DFT results

| Crystal | Space group | Method | Average Bader charge of Tl [e] | Average Bader charge of Cd [e] | Average Bader charge of Mn [e] | Average Bader charge of F [e] |
|---|---|---|---|---|---|---|
| Tl2CdMnF6 | Fm-3m | r²SCAN+U | 0.88 | 1.48 | 1.66 | -0.82 |